Simulation summary

## methyl-terminated amorphous SiO2 with residual OH (2.8 Si-CH3 and 1.4 OH per nm²), a model of SiOCH, reaction O-H* + Ru(EtCp)2 → O-Ru(EtCp)* + EtCpH (Ru(EtCp)2 = bis(ethylcyclopentadienyl)ruthenium) at a full inhibitor layer of hexamethyldisilazane (bound by SiMe3(NHSiMe3) + H* → SiC3H9* + SiC3H11N; 0.7 per nm²), 1.45 nm² slab cell, gas phase at 10 Pa
transition-state theory on r2SCAN+rVV10 results
remark: not checked against measurements; one patch of a glass that a learned potential made; the slab may have a lower form; with estimated vibrations
activation energy of the reaction from the adsorbed state, from the local Arrhenius slope at 250 °C: 2.34 eV
log₁₀ of the Arrhenius prefactor for the surface reaction starting from the adsorbed state, in s⁻¹, at 250 °C: 13.2
base-10 logarithm of the unimolecular rate constant from the adsorbed state in s⁻¹ at 250 °C: -9.3
log10(k_rev/s⁻¹) at 250 °C: 7.1
activation energy from the local Arrhenius slope for gaseous product desorption at 250 °C: 1.49 eV
log10 of the pre-exponential factor for product desorption in s⁻¹ at 250 °C: 19.2